{"formula": "ordered SrHf₀.₅Ti₀.₅O₃", "sg": "Amm2", "case": "ε_biax = -3% in the (100) plane", "xc": "MACE-MPA-0 (machine-learned potential)", "energy relative to the unstrained structure [meV/atom]": 22.03, "average in-plane stress (tensile positive) [GPa]": -9.598}
{"formula": "ordered InTe₀.₂₅Se₀.₅S₀.₂₅", "sg": "Fmm2", "xc": "PET-OMAD-S (machine-learned potential)", "average volume per atom [A^3/atom]": 27.0}
{"formula": "YBi₂", "sg": "Cmce", "xc": "GGA-PBE", "formation enthalpy [eV/atom]": -0.56}
{"formula": "NbHg₆", "sg": "Fm3̄m", "xc": "BLYP", "calculated energy gap [eV]": 0.00}